First-principles data

GaHfRh in P-62m by AM05 => volume 16.1 Å³/atom